{"formula": "(110) face of bare copper", "case": "ordered monolayer of the phosphonic acid C12H27O3P (R-PO(OH)2 → RPO3H* + ½ H2, R = dodecyl), 3.19 molecules per square nanometre, with 2 in the computational cell", "xc": "optB88-vdW on rev-vdW-DF2 geometries", "remark": "this kind of calculation missed its lab check; such changes were mostly too negative; noisy by about 0.05 eV; a thicker slab binds a little more weakly", "work function shift ΔΦ on coating [eV]": -1.12}
{"formula": "clean (111) surface of platinum", "case": "C atom (bonded to H and 2 C, and to Pt of the surface) of intact adsorbed hexafluoroacetylacetone (enol), adsorbed at an areal density of 0.94/nm²", "xc": "PBEsol ΔSCF on r²SCAN+rVV10 geometries", "remark": "its lab check passed, but had no case like this", "C 1s core-level binding energy relative to EF (calibrated against one experimental peak) [eV]": 284.38}